[learned potential, on a structure that it relaxed and DFT didn't] Ni6AuGe [P4/mmm], (112) surface, slab: large: MLIP adsorption energy of H (MLIP-relaxed structure, no DFT relaxation) = -0.67 eV, MLIP adsorption energy of S (MLIP-relaxed structure, no DFT relaxation) = -1.81 eV, MLIP adsorption energy of Cl (MLIP-relaxed structure, no DFT relaxation) = -1.40 eV
[learned potential, on a structure that it relaxed and DFT didn't] Fe15Co12Cu2Ga3 [P-4m2], (001) surface, slab: large: MLIP adsorption energy of H (MLIP-relaxed structure, no DFT relaxation) = -0.38 eV, MLIP adsorption energy of N (MLIP-relaxed structure, no DFT relaxation) = -0.03 eV, ΔE_H* − ΔE_N* (ML potential, geometry relaxed by the same potential and not by DFT) = -0.35 eV